First-principles data

| crystal | space group | theory | result | measured |
|---|---|---|---|---|
| ZnAc2Rb2Te5 | #12 | r²SCAN+rVV10 | volume 40.7 Å³/atom | - |
| cubic RbBH4 | #216 | GGA-PBE | net magnetic moment 0.00 μB/atom | - |
| YMoO3 | R3c | r²SCAN+U | density 5.94 g/cm³; energy above competing phases 37 meV/atom | - |
| PtCuKCl6 | #146 | HSE | computed band gap 1.29 eV | - |
| dolerophanite (Cu2O5S) | - | r²SCAN+D4 | density 4.23 g/cm³; energy above competing phases 20 meV/atom | density = 4.16 g/cm³ (dolerophanite, single crystal, calculated from X-ray cell) |
| MgCl2 | #205 | vdW-DF-cx | density 2.61 g/cm³; energy above competing phases 94 meV/atom | MgCl2 (hexagonal, R-3m): density = 2320 kg/m³ (298 K) |
| Ti2Ni4Al3 | R-3m | GGA-PBE | net magnetic moment 0.00 μB/atom | - |
| PdRhCs2H6 | #225 | r²SCAN | volume 14.3 Å³/atom | - |